DFT results

| Compound | Space group | Case | Method | V/N [Å³/atom] |
|---|---|---|---|---|
| LaAlB2O6 | R-3 | - | DFT (PBEsol) | 10.5 |
| Pt₂ZnSi₂ | P3̄m1 | pressurized to 8 GPa | hybrid DFT (HSE06) | 14.8 |
| Cd₅Cu | Cmmm | pressurized to 8 GPa | DFT (r2SCAN) | 17.8 |
| Ga₄Al₃N₃As₄ | Imm2 | +3% (010) biaxial strain | PET-OMat-S (machine-learned potential) | 18.3 |